Calculated properties

## T-phase (P42/nmc) Hf₀.₅Zr₀.₅O₂ (101) film with 5 layers of metal ions and vacuum on both sides, cations ordered in alternating Hf and Zr planes, 3 H₂O added to each face of the 45 Å² surface cell, Miller indices for a 3.6 × 3.6 × 5.2 Å cell
PBEsol on r²SCAN+rVV10 geometries results
remark: not checked against measurements; it may have no barrier to the lower form; only metastable
energy relative to the bulk monoclinic (P21/c) phase and free H2O at 0 K: 89.2 meV per cation